Simulation summary

Within r2SCAN-L, AuGa (I41/amd) is found to have an electronic DOS in a window of about ±0.2 eV centered on the Fermi energy of 0.435 states/eV per atom and a mean Fermi speed of 7.555 10⁵ m/s. YPd2AlGa2 (P-3m1) was studied in PBEsol, where its electronic DOS in a window of about ±0.2 eV centered on the Fermi energy equals 0.478 states/eV per atom, its Voigt–Reuss–Hill shear modulus equals 38.57 GPa, its E$_{VRH}$ equals 103.4 GPa, its elastic stiffness coefficient c$_{11}$ equals 204.4 GPa, its elastic stiffness coefficient c$_{12}$ equals 94.08 GPa and its elastic stiffness coefficient c$_{13}$ equals 71.93 GPa.